| Compound | Space group | Method | Result |
|---|---|---|---|
| MgBiO<sub>3</sub> | P2<sub>1</sub>/c | r²SCAN | computed band gap 1.69 eV |
| AlInCu<sub>2</sub>Se<sub>2</sub>S<sub>2</sub> | P1 | AMSET without the carriers' screening of phonons (r2SCAN's bands fitted to HSE06's, with spin-orbit coupling) | mobility of electrons at 600 K by AMSET 148 cm²/(V s); peak power factor with electrons at 600 K by AMSET 6.1 μW/(cm K²); Seebeck coefficient with 10¹⁹ electrons per cm³ at 600 K by AMSET -185 μV/K; peak figure of merit with electrons at 600 K for an assumed lattice 0.29; mobility of electrons at 600 K by AMSET along the second-best axis 149 cm²/(V s); rate at which polar phonons scatter electrons in the pure crystal at 600 K 55.3 per ps |
| Fe<sub>2</sub>LiF<sub>6</sub> | P4<sub>2</sub>nm | r2SCAN+U | shear modulus 35 GPa; Young's modulus 91 GPa |
| Ta<sub>4</sub>Ba<sub>5</sub>O<sub>15</sub> | P-3m1 | r²SCAN | energy of formation -3.31 eV per atom |
| BiCuCa | P6<sub>3</sub>/mmc | r²SCAN | net moment 0.00 μB per atom |
| Zr5InPb3 | P63/mcm | r²SCAN | density 9.59 g/cm³; energy above competing phases -17 meV/atom; cohesive energy 4.77 eV/atom; states at Fermi level 0.58 per eV per atom |
| La4Rh3Au | Pmm2 | r²SCAN | density 8.97 g/cm³; energy above competing phases 30 meV/atom; cohesive energy 5.24 eV/atom; states at Fermi level 0.58 per eV per atom |
| Ca2LaAgF8 | I4/mmm | r²SCAN | energy of formation -3.79 eV per atom |
| AgInSnS4 | Imma | Boltzmann equation in r2SCAN | share of the lattice thermal conductivity that is tunnelling between modes at 300 K by the Boltzmann equation in r2SCAN 9.33 %; ratio of the best direction's lattice thermal conductivity to the worst's at 300 K by the Boltzmann equation in r2SCAN 1.26; lattice thermal conductivity in its worst direction at 300 K by the Boltzmann equation in r2SCAN 1.94 W/(m K); mean width of the phonons, as a share of their frequency, at 300 K by the Boltzmann equation in r2SCAN 3.05 %; mean lattice thermal conductivity at 300 K by the Boltzmann equation in r2SCAN 2.23 W/(m K); mean lattice thermal conductivity in r2SCAN at 300 K in grains of 20 nm 0.986 W/(m K) |
| Y2CoIn8 | P4/mmm | r²SCAN | volume 22.9 Å³ per atom |
| Ti<sub>3</sub>ZrSr<sub>4</sub>O<sub>12</sub> | I4mm | MPB, on r2SCAN with the gap of HSE06 | shortest wavelength at which a waveguide's dispersion is anomalous 669 nm |
| CdZn2Te3 | Cc | HSE06 | computed least direct gap 1.94 eV; computed band gap with spin-orbit coupling 1.64 eV |
| TaSc<sub>4</sub>N<sub>5</sub> | Immm | r²SCAN | density 6.47 g/cm³; energy above competing phases 37 meV/atom; cohesive energy 6.83 eV/atom; states at Fermi level 0.17 per eV per atom |
| CsCrV2O7 | P2/c, No. 13 | r2SCAN+U | density 4.52 g/cm³; energy above competing phases 14 meV/atom |
| PdLi<sub>2</sub>F<sub>6</sub> | P4<sub>2</sub>/mnm | r2SCAN0 | computed band gap 5.62 eV |
| HfY<sub>2</sub>O<sub>5</sub> | Pnma | Boltzmann equation in the hybrid HSE06 | mean width of the phonons, as a share of their frequency, at 300 K by the Boltzmann equation in HSE06 9.21 % |